DD-PBE0 on HSE06 geometries gives a pair made of C on the N site and Si on the B site in h-boron nitride (space group P6$_{3}$/mmc) (experimental lattice parameters, q = +1, S = 1/2, approximately Cs symmetry) a total spin population on the B atoms of 0.08 electrons, a total spin population on the C atoms of 0.66 electrons, a total spin population on the N atoms of 0.24 electrons and a total spin population on the Si atoms of 0.03 electrons.